[rev-vdW-DF2] SiF3 adsorbed on Rh(100): shortest adsorbate-to-substrate Si–Rh bond distance = 2.30 Å, longest intra-adsorbate F-Si bond length = 1.62 Å
[rev-vdW-DF2] SiH3SiHSiH3 adsorbed on Si-terminated MnP-type RhSi(011) (axes b < a < c) precovered with 4.4 CH2CHCH2 per nm², A = 1.58 nm² (remark: the layer rearranges into a higher form than its reference, and a lower one may exist; a pose with a barely broken bond is lower; an adsorbed state may be short-lived): shortest adsorbate-to-substrate Si–Rh bond distance = 2.40 Å, d_min(Si_ads-Si_surf) = 2.71 Å, shortest adsorbate-to-substrate H–Rh bond distance = 1.66 Å, longest intra-adsorbate Si-H bond length = 1.86 Å, longest silicon-silicon bond length in the adsorbate = 2.39 Å